DFT results

Crystal & Space group & Method & Result \\
\hline
monoclinic ordered Sc$_2$Se$_{2.5}$S$_{0.5}$ & C2/m, #12 & r2SCAN & average atomic basin volume of scandium from Bader analysis 10.7 Å³; average atomic basin volume of selenium from Bader analysis 33.7 Å³; average atomic basin volume of sulfur from Bader analysis 26.9 Å³ \\
MnRuRhSb & F-43m & r2SCAN & Mn 3d PDOS at E$_F$ (states/eV/Mn atom) 0.095; Ru 4d PDOS at E$_F$ (states/eV/Ru atom) 0.62; Rh 4d PDOS at E$_F$ (states/eV/Rh atom) 0.31; Sb 5s PDOS at E$_F$ (states/eV/Sb atom) 0.022; Sb 5p PDOS at E$_F$ (states/eV/Sb atom) 0.23 \\
orthorhombic C$_{12}$H$_{12}$N$_2$O$_7$ & P2$_1$2$_1$2, #18 & r2SCAN+rVV10 shifted to the HSE06 gap & refractive index in the long-wavelength limit 1.75; optical dielectric constant 3.07; n at 589 nm 1.80; birefringence in the long-wavelength limit 0.322; Δn(589 nm) 0.361; ν$_d$ 22 \\
cubic MnCo & Pm$\bar{3}$m, #221 & r2SCAN & interband contribution to ε$_2$ at 0.5 eV 32; interband contribution to ε$_2$ at 0.75 eV 31; interband contribution to ε$_2$ at 1 eV 21; interband contribution to ε$_2$ at 1.25 eV 15; interband contribution to ε$_2$ at 1.5 eV 12; interband contribution to ε$_2$ at 2 eV 14 \\